Zr2ZnGa3 (#166) by r²SCAN -> avg. Bader charge (Zr) 1.07 e, avg. Bader charge (Zn) -0.41 e, avg. Bader charge (Ga) -0.58 e
Ba3AlP3 (P21/c) by r²SCAN+rVV10 -> avg. Bader charge (Ba) 1.33 e, avg. Bader charge (Al) 2.05 e, avg. Bader charge (P) -2.02 e
Tl2CdNiF6 (#225) by r²SCAN+U -> avg. Bader charge (Tl) 0.89 e, avg. Bader charge (Cd) 1.50 e, avg. Bader charge (Ni) 1.50 e, avg. Bader charge (F) -0.80 e
Zr2Au6Zn (#12) by r²SCAN -> avg. Bader charge (Zr) 1.84 e, avg. Bader charge (Au) -0.71 e, avg. Bader charge (Zn) 0.59 e